Simulation summary

formula, system, theory, remark, ⁹¹Zr nuclear quadrupole coupling constant (NQCC) [MHz]
baddeleyite (ZrO₂), "oxygen vacancy adjacent to zirconium-site strontium (V_O–Sr_Zr), charge -1, spin 1/2, on the O site with 3 Zr at a mean 2.09 Å, about C1 symmetry, nucleus: Zr with 7 O at 2.04 to 2.29 Å, 3.53 Å from the atom with the most spin", DD-PBE0 on HSE06 geometries, not checked against measurements, -22.4